Computed values

potassium copper iridium hydride K2CuIrH6 (space group #164) by HSE06 hybrid DFT => calculated smallest direct gap 3.241 eV
strontium gallium oxide SrGa4O7 (space group #15), uniaxially strained by +1.5% along [010], zero transverse strain by rev-vdW-DF2 => calculated smallest direct gap 2.413 eV
HfZr2S3Se3 (space group #156) by HSEsol => calculated smallest direct gap 1.967 eV
BSe (space group #166) by rev-vdW-DF2 => calculated smallest direct gap 2.931 eV
scandium nickel arsenide ScNiAs (space group #216), (001) biaxial strain, ε = -0.5% by r2SCAN meta-GGA => calculated smallest direct gap 1.352 eV
KRbLaYTe4 (space group P2/m) by DD-RSH-CAM => calculated smallest direct gap 2.510 eV
tin cadmium telluride SnCd3Te4 (space group #121) by HSE06 hybrid DFT => calculated smallest direct gap 2.034 eV
Rb2Li2TeSe (space group #74) by r2SCAN meta-GGA => calculated smallest direct gap 2.853 eV